r²SCAN + T-matrix predicts that magnesium incorporated on the silicon sublattice in zinc-blende Ge<sub>0.5</sub>Si<sub>0.5</sub> (No. 216) (ordered cell, defect charge -2) (remark: not checked against measurements; the change in the bonds probably reaches beyond the atoms calculated; the real, disordered material conducts heat much less well) has a resonant frequency of phonon–defect scattering of 2.3 THz.

r²SCAN+rVV10 predicts that ZnEt2 adsorbed on β-Si3N4(0001) with 6.0 F and 6.0 NH per nm² (coverage 0.67 × 10¹⁴ cm⁻², molecular state) has a Q<sub>Bader</sub>(adsorbate), net of 0.04 e and a vacuum level shift ΔE<sub>vac</sub> due to adsorption of -0.06 eV.

harmonic transition-state theory on optB88-vdW//rev-vdW-DF2 gives the elementary step Al(C<sub>2</sub>H<sub>5</sub>)<sub>3</sub>* + Ti(CH<sub>3</sub>)Cl<sub>3</sub>* → Al(C<sub>2</sub>H<sub>5</sub>)<sub>3</sub>Cl* + Ti(CH<sub>3</sub>)Cl<sub>2</sub>* on the Al-terminated (110) surface of γ-TiAl (remark: the same calculation in rev-vdW-DF2 missed its lab check on barriers; the saddle is only one stage's, and another may be higher; DFT didn't follow the whole path) a common logarithm of the rate constant of the forward reaction in s⁻¹ per site, at 200 °C and unit coverages of 8.5, a common logarithm of the rate constant of the forward reaction in s⁻¹ per site, at 300 °C and unit coverages of 9.6, a common logarithm of the rate constant of the forward reaction in s⁻¹ per site, at 400 °C and unit coverages of 10.4 and a lg(k<sub>rev</sub>/s⁻¹) at 300 °C, site-normalised, unit coverages of 10.9.

optB88-vdW//rev-vdW-DF2 gives Nb<sub>2</sub>Al (No. 136) a formation energy per atom of -0.3 eV/atom.

r²SCAN+rVV10 predicts that O adatom on clean Au(111) (surface concentration 0.86E14 cm-2) (remark: the real surface's reconstruction is left out) has an E<sub>def</sub>,surf of 0.29 eV, an interaction energy of adsorbate and substrate frozen in their adsorbed geometries of -3.43 eV, a ΔE<sub>c</sub>,nl on adsorption (nonlocal dispersion term) of -0.14 eV, a ΔZPE_ads of 0.06 eV and an ω<sub>max</sub> of the adsorbate (harmonic) of 353 1/cm.

r²SCAN+rVV10 gives pyridine adsorbed on α-cristobalite SiO2(101) with 4.9 single silanols per nm² (coverage 0.61 × 10¹⁴ cm⁻², molecular state) an E<sub>def</sub>,surf of 0.29 eV, an adsorbate distortion energy of 0.01 eV, an interaction energy of adsorbate and substrate frozen in their adsorbed geometries of -1.18 eV and a ΔE<sub>c</sub>,nl on adsorption (nonlocal dispersion term) of -0.25 eV.

LAK on r²SCAN geometries predicts that an O atom (bonded to 2 In, 1 Ga and 1 Zn; 2.68 Å from the defect) at an O vacancy (charge 0; the missing O was bonded to 2 In and 2 Zn; nearest metals In at 1.7 Å, Zn at 1.9 Å, In at 2.1 Å, Zn at 2.1 Å and Ga at 3.4 Å) in InGaZnO<sub>4</sub> (amorphous, low density, 5.24 g/cm³) (remark: such values missed their lab check; a learned potential made the glass) has a nuclear quadrupole coupling constant C_Q of ¹⁷O of 2.13 MHz.

PBE0-D3(BJ)/SMD//B3LYP-D4 predicts that Ge(SiH<sub>3</sub>)(OH)<sub>2</sub>-H + OH⁻ (aqueous Ge-H cleavage, SiGe cluster model) (1 M etchant, 3 more waters treated explicitly, associative channel) (remark: this method missed its lab check) has a G<sub>rel</sub> of the reactant complex (RC) at 25 °C, with the infinitely separated reactants set to zero of 10.8 kJ mol⁻¹, a G<sub>rel</sub> of the Ge–O bond-forming, H-transfer transition state TS1 (25 °C, zero at separated reactants) of 28.0 kJ mol⁻¹, a free energy of intermediate 1 (adduct) at 25 °C with respect to the separated reactants of 26.4 kJ mol⁻¹, a Gibbs free energy of TS2 (Ge–H bond cleavage) relative to the separated reactants at 25 °C of 83.7 kJ mol⁻¹, a relative Gibbs energy ΔG of INT2 (bond cleaved, incoming group bound to the central atom, 25 °C, separated reactants as zero) of 75.8 kJ mol⁻¹ and a Gibbs free energy of TS3 (H transfer) relative to the separated reactants at 25 °C of 79.1 kJ mol⁻¹.

binary-encounter-Bethe (BEB) theory on Hartree-Fock orbitals with an ωB97M-V threshold predicts that gaseous HOI (name: hypoiodous acid) (remark: not checked against measurements) has a total ionisation cross section σ<sub>ion</sub> for 10 eV electrons of 0.0431 Å², a total ionisation cross section σ<sub>ion</sub> for 12 eV electrons of 0.655 Å², a total ionisation cross section σ<sub>ion</sub> for 15 eV electrons of 1.62 Å², a total ionisation cross section σ<sub>ion</sub> for 20 eV electrons of 3.16 Å², a total ionisation cross section σ<sub>ion</sub> for 30 eV electrons of 5.13 Å² and a total ionisation cross section σ<sub>ion</sub> for 50 eV electrons of 6.54 Å².

ωB97M-V without VV10//ωB97X-D3(BJ) predicts that gaseous Sb(vinyl)3 (name: trivinylantimony) (remark: not checked against measurements) has an α<sub>iso</sub> (static, electronic) of 18.1 Å3.

DFT (r2SCAN) gives an O atom (bonded to 1 In, 1 Ga and 2 Zn; 2.45 Å from the defect) at an O vacancy holding one H (charge +1; as H on metal; the missing O was bonded to 2 Ga and 2 Zn; nearest metals Ga at 1.8 Å, Ga at 2.3 Å, Zn at 2.3 Å, Zn at 2.5 Å and Zn at 3.2 Å) in amorphous phase of In-Ga-Zn-O with 1:3:6 cation stoichiometry (remark: not checked against measurements; a learned potential made the glass; without the cell's charged background, about 0.2 eV higher per unit of positive charge; with the core hole its sign may differ) an initial-state O 1s binding energy relative to the average for oxygen in the defect-free film of 1.33 eV and an initial-state ΔBE(O 1s) vs. the same atom without the defect of 0.60 eV.

HSE06 ΔSCF on r²SCAN geometries predicts that mercury incorporated on the hafnium sublattice in monoclinic HfO<sub>2</sub> (No. 14) (charge -2, atom: Hf with 7 O at 1.95 to 2.32 Å, 3.9 Å from the defect) (remark: such values missed their lab check, which had only other elements; the frozen core may make Hf's shifts 10 to 20% too large) has an E<sub>B</sub>(Hf 4f) − E<sub>B</sub>(Hf 4f, perfect crystal) of -0.60 eV.